First-principles data

| Formula | Space group | Case | Functional | Remark | Net spin moment of the cell [μB] | Largest spin moment on one atom [μB] |
|---|---|---|---|---|---|---|
| Zr2Ti2Cr3N7 | No. 160 | C-on-N substitution (C_{N}) (site 1 of 7), 14.3% C doping | HSE06 | - | 7.832 | 2.637 |
| SeS | No. 19 | Sb-on-Se substitution (Sb_{Se}) (site 2 of 2), 1 of 16 replaced | rVV10 | - | 1 | 0.227 |
| GaN | - | Se-on-Ga substitution (Se_{Ga}), 1 of 18 replaced | PBEsol | - | 1 | 0.306 |
| ScInGaN3 | P3m1 | neutral Ga vacancy (site 1 of 2), 36-atom cell | r2SCAN+D3(BJ) | - | 3 | 0.654 |
| hexagonal perovskite Ba5Nb4O15 | - | Zr-on-Nb substitution (Zr_{Nb}) (3-fold site), 1 of 4 replaced | MN15-L | - | 1 | 0.336 |
| GdSiO | No. 12 | neutral Gd self-interstitial (Gd_{i}), 24-atom host supercell | PBEsol | doubtful | 7.438 | 6.851 |
| Sr2SnO4 | P42/ncm | Mn substituting for Sn, 1 in 4 | SCAN+rVV10 | - | 3 | 2.712 |
| Li2Ba2SbBi | P-6m2 | Ni substituting for Li (next to 3 Bi), 1 in 8 | PBEsol | doubtful: the moment doesn't fit the electron count, so bands are partly filled on this k-mesh | 0.767 | 0.444 |